Simulation summary

- Na2MoCl5F [Cm]: r²SCAN formation energy -1.74 eV atom⁻¹
- Sc2VAlO6 [R3], N substituting for O (site 2 of 2), 16.7% N: PBEsol+SOC (remark: doubtful) theoretical width of the largest electronic gap close to EF 2.303 eV
- Fr2RbGaF6 [Fm-3m], Rb_Fr^×, supercell size: 30 atoms: r²SCAN mean outward relaxation of the nearest neighbours around the defect -0.034 Å, max. displacement of host atoms 0.055 Å
- Pb3Zr2TiO9 [Cm], Ag_Pb (7-fold site), 1 of 9 replaced: HSE06 theoretical width of the largest electronic gap close to EF 2.937 eV, theoretical electronic gap between occupied and empty levels 1.132 eV, net μ_spin per cell 1 μB, max. atomic spin moment ms 0.321 μB